DFT results

According to r2SCAN+U, Cs2HgPu3O12 in P-1 has a quadrupole coupling size (Hg) of 524 MHz and a highest NQR line (Hg) of 262 MHz.
According to r2SCAN, KSn(SO4)F in P-1 has a rms displacement at 298 K (F, a) of 0.143 Å, a rms displacement at 298 K (F, b) of 0.160 Å and a rms displacement at 298 K (F, c) of 0.128 Å.
According to r2SCAN with spin–orbit coupling, YSc2Fe in P4/mmm has a magnetic anisotropy constant of -0.019 MJ/m³ and a magnetic anisotropy energy of -0.011 meV per magnetic atom.
According to r2SCAN, La5Ru in C2/m has a field gradient Vzz (Ru) of -17.6 ×10²¹ V/m², a field gradient's asymmetry (Ru) of 0.18, a quadrupole coupling size (Ru) of 196 MHz and a highest NQR line (Ru) of 58.4 MHz.
At the r2SCAN level, the Mössbauer hyperfine parameters of 193Ir in Y3RhIr2 in P4/mmm shows a quadrupole splitting (Ir) of -0.13 mm/s.
At the r2SCAN with HSE06 band edges level, interstitial Y in YVO4 in Cmcm (in the growth that favours it most) (remark: further charges may be stable) shows a formation energy with Fermi level at valence band top (charge +1) of -1.05 eV.
At the BLYP level, LiI in Fm-3m (remark: negative for an imaginary frequency, though too near zero to be told from a real one) shows a TO phonon at Γ of -29.4 cm⁻¹. When it is measured, the zone-centre TO phonon is 144 cm⁻¹ (NaCl structure).
At the r2SCAN shifted to the HSE06 gap level, Ag2Be2F7 in C2/m shows a refractive index at 589 nm of 1.13.
At the r2SCAN with spin–orbit coupling level, YMg2Ni9 in R-3m shows a magnetic anisotropy constant of -0.14 MJ/m³ and a magnetic anisotropy energy of -0.015 meV per magnetic atom.
According to r2SCAN, FeRh4Ir4 in I4/mmm has a field gradient Vzz (Fe) of -0.06 ×10²¹ V/m², a field gradient's asymmetry (Rh) of 0.62, a field gradient Vzz (Ir) of -4.50 ×10²¹ V/m² and a field gradient's asymmetry (Ir) of 0.29.
According to r2SCAN+U, NiAu2InO6 in C2/c has a field gradient's asymmetry (Ni) of 0.20, a field gradient Vzz (Au) of 8.98 ×10²¹ V/m² and a field gradient's asymmetry (Au) of 0.90.
According to r2SCAN with HSE06 band edges, the point defect La_Ba in BaGe2O5 in Cmce (in the growth that favours it most) has a formation energy with Fermi level in mid gap of -0.29 eV.
According to r2SCAN, K2SrP2O6 in C2/m (at 300 K) has a frequency below which heat is carried in 100 nm grains (50%) of 79 cm-1.
According to r2SCAN, CuAu4Al in Cmmm has a field gradient's asymmetry (Al) of 0.26.
According to HSE06, Rb3Ce3TiS8 in R-3m has a calculated band gap of 2.1 eV.
At the r2SCAN level, LaZn2PN4 in I-42m shows a rms displacement at 298 K (La, c) of 0.076 Å, a rms displacement at 298 K (La, perpendicular to c) of 0.065 Å, a rms displacement at 298 K (Zn, c) of 0.082 Å, a rms displacement at 298 K (Zn, perpendicular to c) of 0.069 Å, a rms displacement at 298 K (P, c) of 0.059 Å and a rms displacement at 298 K (P, perpendicular to c) of 0.052 Å.
According to r2SCAN with HSE06 band edges, the point defect Al_Ti in CaTiTeO6 in P312 (in the growth that favours it most) has a formation energy with Fermi level at valence band top (charge 0) of 1.47 eV.
At the r2SCAN level, Ca2PdRuO6 in C2/m shows a Curie temperature of 125 K and a Curie Weiss temperature of -38 K.
According to r2SCAN with spin–orbit coupling, Mn2CrS6 in C2/m has a magnetic anisotropy constant of 0.014 MJ/m³ and a magnetic anisotropy energy of 0.0046 meV per magnetic atom.
At the r2SCAN+U+rVV10 shifted to the HSE06 gap level, Tl2VIBr5 in Imm2 shows a refractive index at long wavelengths of 2.47, an electronic permittivity of 6.12, a refractive index at 589 nm of 2.87, a birefringence at long wavelengths of 0.123, a birefringence at 589 nm of 0.820 and an onset of direct absorption at 1 per μm of 1.52 eV.
According to r2SCAN+rVV10, KLiHg2Cl6 in R-3 has a field gradient Vzz (Hg) of 4.76 ×10²¹ V/m², a field gradient's asymmetry (Hg) of 0.00, a quadrupole coupling size (Hg) of 44.5 MHz and a highest NQR line (Hg) of 22.3 MHz.
At the r2SCAN with HSE06 band edges level, the point defect F_i in SrAlF5 in P21/c (in the growth that favours it most) shows a formation energy with Fermi level in mid gap of -0.24 eV.
According to r2SCAN shifted to the HSE06 gap, CaBiF6 in R-3 has a calculated onset above band gap of 0.08 eV, an onset of direct absorption at 10 per μm of 1.63 eV, a direct absorption at 589 nm of 0.00 per μm and an efficiency of an ideal solar cell 0.5 μm thick by direct absorption of 4.3 %.
According to r2SCAN with HSE06 band edges, the point defect Al_i in Mg3Al14O24 in Cm (in the growth that favours it most) (remark: further charges may be stable) has a formation energy with Fermi level at valence band top (charge +1) of -0.75 eV.
According to r2SCAN, Be2(BO3)F in R-3c (at 300 K) has a four phonon percent of heat carrying phonons scattering of 15 and a tunnelling percent of conductivity of 4.
According to HSE06, the point defect Ag_i in a-Zr18.18Al18.18O63.64 (mean over sites) (remark: this method failed its lab check; a learned potential made the glass) has a transition level above valence band (+3/+2) of 0.99 eV, a transition level below conduction band (+3/+2) of 4.28 eV, a transition level above valence band (+2/+1) of 0.63 eV, a transition level below conduction band (+2/+1) of 4.64 eV, a transition level above valence band (+1/0) of 4.23 eV and a transition level below conduction band (+1/0) of 1.04 eV.
According to r2SCAN with spin–orbit coupling, CoPt2Zn in I4/mmm has a magnetic anisotropy constant of -0.78 MJ/m³ and a magnetic anisotropy energy of -0.27 meV per magnetic atom.
According to r2SCAN, YCoIrB2 in I-4m2 has a field gradient Vzz (Co) of 0.45 ×10²¹ V/m², a quadrupole coupling size (Co) of 4.53 MHz and a highest NQR line (Co) of 0.971 MHz.
According to r2SCAN with HSE06 band edges, the point defect Al_Zn in ZnInGaO4 in Cmcm (in the growth that favours it most) (remark: further charges may be stable) has a formation energy with Fermi level in mid gap of -0.69 eV.
According to r2SCAN+rVV10, Cu2HgSiTe3S in Cm has a rms displacement along one axis at 298 K (Cu) of 0.134 Å, a rms displacement along one axis at 298 K (Hg) of 0.158 Å, a rms displacement along one axis at 298 K (Si) of 0.097 Å, a rms displacement along one axis at 298 K (Te) of 0.106 Å and a rms displacement along one axis at 298 K (S) of 0.106 Å.
At the r2SCAN level, SnSb3(PO4)4 in Pm shows an electrons per atom (filled shells, Sb 5p) of 1.4, a band centre from the valence band top (filled shells, Sb 5p) of -4.68 eV, an electrons per atom (filled shells, P 3p) of 1.1, a band centre from the valence band top (filled shells, P 3p) of -6.11 eV, an electrons per atom (filled shells, O 2p) of 5.0 and a band centre from the valence band top (filled shells, O 2p) of -3.96 eV.
At the r2SCAN shifted to the HSE06 gap level, Li2HgInF8 in I-4m2 shows a direct absorption at 589 nm of 50 per μm.